Simulation summary

Formula	Symmetry	Functional	Result
ordered SrCu₂Sb₁.₅As₀.₅	P4̄m2	r2SCAN	free-carrier plasma frequency 4.38 eV; RMS Fermi velocity 6.98 ×10⁵ m/s; bulk resistivity × electron mean free path 19.5 ×10⁻¹⁶ Ω m²; plasma frequency along the direction where it is lowest 2.24 eV; largest intraband plasma frequency 5.12 eV; ρλ product along the best axis 14.6 ×10⁻¹⁶ Ω m²
Ba₂SrPt₉ intermetallic	R3̄m	r2SCAN	free-carrier plasma frequency 2.85 eV; RMS Fermi velocity 3.27 ×10⁵ m/s; bulk resistivity × electron mean free path 22.7 ×10⁻¹⁶ Ω m²; plasma frequency along the direction where it is lowest 2.27 eV; largest intraband plasma frequency 3.10 eV; ρλ product along the best axis 20.4 ×10⁻¹⁶ Ω m²
CrMo2S4	C2/c	r2SCAN	free-carrier plasma frequency 0.35 eV; RMS Fermi velocity 0.88 ×10⁵ m/s; bulk resistivity × electron mean free path 396 ×10⁻¹⁶ Ω m²; plasma frequency along the direction where it is lowest 0.33 eV; largest intraband plasma frequency 0.38 eV; ρλ product along the best axis 334 ×10⁻¹⁶ Ω m²
CaPt4In6	I-42m	r2SCAN	free-carrier plasma frequency 2.76 eV; RMS Fermi velocity 3.80 ×10⁵ m/s; bulk resistivity × electron mean free path 26.8 ×10⁻¹⁶ Ω m²; plasma frequency along the direction where it is lowest 2.72 eV; largest intraband plasma frequency 2.84 eV; ρλ product along the best axis 26.3 ×10⁻¹⁶ Ω m²
LaCo₂Ga₂ intermetallic	I4/mmm	r2SCAN	free-carrier plasma frequency 2.79 eV; RMS Fermi velocity 2.96 ×10⁵ m/s; bulk resistivity × electron mean free path 21.0 ×10⁻¹⁶ Ω m²; plasma frequency along the direction where it is lowest 2.52 eV; largest intraband plasma frequency 3.25 eV; ρλ product along the best axis 15.7 ×10⁻¹⁶ Ω m²
Cu₃AsO₄	P4̄3m	r2SCAN	free-carrier plasma frequency 1.53 eV; RMS Fermi velocity 1.86 ×10⁵ m/s; bulk resistivity × electron mean free path 56.3 ×10⁻¹⁶ Ω m²
WMoCr intermetallic	Amm2	r2SCAN	free-carrier plasma frequency 5.08 eV; RMS Fermi velocity 5.71 ×10⁵ m/s; bulk resistivity × electron mean free path 11.8 ×10⁻¹⁶ Ω m²; plasma frequency along the direction where it is lowest 4.12 eV; largest intraband plasma frequency 5.57 eV; ρλ product along the best axis 9.80 ×10⁻¹⁶ Ω m²
Pd₂PtAu₂ intermetallic	C2/m	r2SCAN	free-carrier plasma frequency 4.91 eV; RMS Fermi velocity 3.87 ×10⁵ m/s; bulk resistivity × electron mean free path 10.2 ×10⁻¹⁶ Ω m²; plasma frequency along the direction where it is lowest 3.87 eV; largest intraband plasma frequency 6.13 eV; ρλ product along the best axis 7.99 ×10⁻¹⁶ Ω m²
InHfSe₂ (indium hafnium selenide)	R3m	r2SCAN+rVV10	free-carrier plasma frequency 3.61 eV; RMS Fermi velocity 5.46 ×10⁵ m/s; bulk resistivity × electron mean free path 21.9 ×10⁻¹⁶ Ω m²; plasma frequency along the direction where it is lowest 1.79 eV; largest intraband plasma frequency 4.23 eV; ρλ product along the best axis 16.1 ×10⁻¹⁶ Ω m²
NiPdNbTe₃ (nickel palladium niobium telluride)	P2₁/m	r2SCAN+rVV10	free-carrier plasma frequency 2.09 eV; RMS Fermi velocity 2.96 ×10⁵ m/s; bulk resistivity × electron mean free path 37.4 ×10⁻¹⁶ Ω m²; plasma frequency along the direction where it is lowest 0.91 eV; largest intraband plasma frequency 3.12 eV; ρλ product along the best axis 18.7 ×10⁻¹⁶ Ω m²
Pd₂AgBi₂ intermetallic	Immm	r2SCAN	free-carrier plasma frequency 5.15 eV; RMS Fermi velocity 7.20 ×10⁵ m/s; bulk resistivity × electron mean free path 14.2 ×10⁻¹⁶ Ω m²; plasma frequency along the direction where it is lowest 4.23 eV; largest intraband plasma frequency 6.40 eV; ρλ product along the best axis 9.82 ×10⁻¹⁶ Ω m²
VMnB4	I-4m2	r2SCAN	free-carrier plasma frequency 2.73 eV; RMS Fermi velocity 2.36 ×10⁵ m/s; bulk resistivity × electron mean free path 16.7 ×10⁻¹⁶ Ω m²; plasma frequency along the direction where it is lowest 2.01 eV; largest intraband plasma frequency 3.03 eV; ρλ product along the best axis 13.9 ×10⁻¹⁶ Ω m²
Sr₃In₈ intermetallic	Immm	r2SCAN	free-carrier plasma frequency 3.80 eV; RMS Fermi velocity 6.96 ×10⁵ m/s; bulk resistivity × electron mean free path 26.1 ×10⁻¹⁶ Ω m²; plasma frequency along the direction where it is lowest 1.72 eV; largest intraband plasma frequency 4.51 eV; ρλ product along the best axis 17.3 ×10⁻¹⁶ Ω m²
Mn₂Ni₅Zn₂ intermetallic	C2/m	r2SCAN	free-carrier plasma frequency 2.77 eV; RMS Fermi velocity 2.98 ×10⁵ m/s; bulk resistivity × electron mean free path 20.8 ×10⁻¹⁶ Ω m²; plasma frequency along the direction where it is lowest 1.59 eV; largest intraband plasma frequency 3.26 eV; ρλ product along the best axis 14.7 ×10⁻¹⁶ Ω m²
Ca₃NiCu intermetallic	P2₁/m	r2SCAN	free-carrier plasma frequency 2.30 eV; RMS Fermi velocity 2.91 ×10⁵ m/s; bulk resistivity × electron mean free path 31.0 ×10⁻¹⁶ Ω m²; plasma frequency along the direction where it is lowest 2.24 eV; largest intraband plasma frequency 2.35 eV; ρλ product along the best axis 26.0 ×10⁻¹⁶ Ω m²
Ta₇In intermetallic	Cmmm	r2SCAN	free-carrier plasma frequency 4.22 eV; RMS Fermi velocity 4.22 ×10⁵ m/s; bulk resistivity × electron mean free path 12.2 ×10⁻¹⁶ Ω m²; plasma frequency along the direction where it is lowest 3.44 eV; largest intraband plasma frequency 5.42 eV; ρλ product along the best axis 7.70 ×10⁻¹⁶ Ω m²
BaHfZn₄ intermetallic	P6/mmm	r2SCAN	free-carrier plasma frequency 3.61 eV; RMS Fermi velocity 4.34 ×10⁵ m/s; bulk resistivity × electron mean free path 18.3 ×10⁻¹⁶ Ω m²; plasma frequency along the direction where it is lowest 1.84 eV; largest intraband plasma frequency 4.23 eV; ρλ product along the best axis 14.0 ×10⁻¹⁶ Ω m²
Sr₂ScO₄ (strontium scandium oxide)	I4/mmm	r2SCAN	free-carrier plasma frequency 1.26 eV; RMS Fermi velocity 1.38 ×10⁵ m/s; bulk resistivity × electron mean free path 48.4 ×10⁻¹⁶ Ω m²; plasma frequency along the direction where it is lowest 1.17 eV; largest intraband plasma frequency 1.43 eV; ρλ product along the best axis 40.9 ×10⁻¹⁶ Ω m²
MnGeAsO	P4/nmm	r2SCAN+rVV10	free-carrier plasma frequency 2.89 eV; RMS Fermi velocity 3.78 ×10⁵ m/s; bulk resistivity × electron mean free path 22.8 ×10⁻¹⁶ Ω m²; plasma frequency along the direction where it is lowest 0.70 eV; largest intraband plasma frequency 3.51 eV; ρλ product along the best axis 15.6 ×10⁻¹⁶ Ω m²
SrCu₃P₂ (strontium copper phosphide)	C2/m	r2SCAN	free-carrier plasma frequency 2.81 eV; RMS Fermi velocity 4.81 ×10⁵ m/s; bulk resistivity × electron mean free path 32.2 ×10⁻¹⁶ Ω m²; plasma frequency along the direction where it is lowest 1.70 eV; largest intraband plasma frequency 3.40 eV; ρλ product along the best axis 21.9 ×10⁻¹⁶ Ω m²
ordered Mg₃Ga₀.₅Al₀.₅	Amm2	r2SCAN	free-carrier plasma frequency 6.62 eV; RMS Fermi velocity 9.32 ×10⁵ m/s; bulk resistivity × electron mean free path 11.0 ×10⁻¹⁶ Ω m²; plasma frequency along the direction where it is lowest 6.41 eV; largest intraband plasma frequency 6.77 eV; ρλ product along the best axis 10.7 ×10⁻¹⁶ Ω m²
HfCrAs2	P-3m1	r2SCAN	free-carrier plasma frequency 3.00 eV; RMS Fermi velocity 4.21 ×10⁵ m/s; bulk resistivity × electron mean free path 24.5 ×10⁻¹⁶ Ω m²; plasma frequency along the direction where it is lowest 2.22 eV; largest intraband plasma frequency 3.32 eV; ρλ product along the best axis 19.4 ×10⁻¹⁶ Ω m²
Y4CoRh	C2/c	r2SCAN	free-carrier plasma frequency 1.86 eV; RMS Fermi velocity 2.43 ×10⁵ m/s; bulk resistivity × electron mean free path 38.6 ×10⁻¹⁶ Ω m²; plasma frequency along the direction where it is lowest 1.44 eV; largest intraband plasma frequency 2.19 eV; ρλ product along the best axis 29.7 ×10⁻¹⁶ Ω m²
AuTi₃N₂ (gold titanium nitride)	P6₃/mmc	r2SCAN	free-carrier plasma frequency 4.09 eV; RMS Fermi velocity 3.47 ×10⁵ m/s; bulk resistivity × electron mean free path 11.1 ×10⁻¹⁶ Ω m²; plasma frequency along the direction where it is lowest 3.98 eV; largest intraband plasma frequency 4.15 eV; ρλ product along the best axis 10.9 ×10⁻¹⁶ Ω m²
GdNiIn₂ intermetallic	Cmcm	r2SCAN	free-carrier plasma frequency 3.68 eV; RMS Fermi velocity 5.03 ×10⁵ m/s; bulk resistivity × electron mean free path 19.5 ×10⁻¹⁶ Ω m²; plasma frequency along the direction where it is lowest 3.50 eV; largest intraband plasma frequency 3.97 eV; ρλ product along the best axis 17.2 ×10⁻¹⁶ Ω m²
TiNb₃Ga₂ intermetallic	Cmmm	r2SCAN	free-carrier plasma frequency 3.64 eV; RMS Fermi velocity 3.66 ×10⁵ m/s; bulk resistivity × electron mean free path 14.8 ×10⁻¹⁶ Ω m²; plasma frequency along the direction where it is lowest 3.02 eV; largest intraband plasma frequency 3.99 eV; ρλ product along the best axis 12.7 ×10⁻¹⁶ Ω m²
Sc2Zr4In3N3	C2/c	r2SCAN	free-carrier plasma frequency 3.09 eV; RMS Fermi velocity 5.10 ×10⁵ m/s; bulk resistivity × electron mean free path 27.4 ×10⁻¹⁶ Ω m²; plasma frequency along the direction where it is lowest 1.88 eV; largest intraband plasma frequency 3.57 eV; ρλ product along the best axis 20.8 ×10⁻¹⁶ Ω m²
ScV2O4	I41/amd	r2SCAN+U	free-carrier plasma frequency 1.42 eV; RMS Fermi velocity 2.47 ×10⁵ m/s; bulk resistivity × electron mean free path 64.2 ×10⁻¹⁶ Ω m²; plasma frequency along the direction where it is lowest 0.09 eV; largest intraband plasma frequency 1.74 eV; ρλ product along the best axis 42.9 ×10⁻¹⁶ Ω m²
ScTiGe (scandium titanium germanide)	I4/mmm	r2SCAN	free-carrier plasma frequency 2.81 eV; RMS Fermi velocity 3.39 ×10⁵ m/s; bulk resistivity × electron mean free path 22.2 ×10⁻¹⁶ Ω m²; plasma frequency along the direction where it is lowest 2.37 eV; largest intraband plasma frequency 3.01 eV; ρλ product along the best axis 19.1 ×10⁻¹⁶ Ω m²
HfV₆Ge₆ (hafnium vanadium germanide)	P6/mmm	r2SCAN	free-carrier plasma frequency 2.35 eV; RMS Fermi velocity 2.72 ×10⁵ m/s; bulk resistivity × electron mean free path 26.6 ×10⁻¹⁶ Ω m²; plasma frequency along the direction where it is lowest 2.16 eV; largest intraband plasma frequency 2.44 eV; ρλ product along the best axis 24.6 ×10⁻¹⁶ Ω m²
Sr₂AlSn₃ intermetallic	Cm	r2SCAN	free-carrier plasma frequency 3.20 eV; RMS Fermi velocity 5.26 ×10⁵ m/s; bulk resistivity × electron mean free path 27.2 ×10⁻¹⁶ Ω m²; plasma frequency along the direction where it is lowest 2.70 eV; largest intraband plasma frequency 3.89 eV; ρλ product along the best axis 20.0 ×10⁻¹⁶ Ω m²
CaNi₇O₁₂ (calcium nickel oxide)	Im3̄	r2SCAN+U	free-carrier plasma frequency 2.75 eV; RMS Fermi velocity 4.21 ×10⁵ m/s; bulk resistivity × electron mean free path 28.1 ×10⁻¹⁶ Ω m²; spin polarization of the current 100 %